Task: estimate the PBEsol result for rhombohedral CoAlO₃ [R3̄] (at 9 GPa) (remark: doubtful).
Answer: conduction-band effective mass 1.73 m_0